Simulation summary

Calculations on TiV2O7 [P21/m] with r2SCAN+rVV10 yield a density of 3.12 g/cm³, an energy above competing phases of 70 meV/atom and a cohesive energy of 6.17 eV/atom.
Calculations on Cs2TeSe4 [Cmcm] with an optimally tuned hybrid (PBE-based, with a spin-orbit correction) yield a computed excess of the least direct gap over the band gap, by the optimally tuned hybrid of 0.06 eV.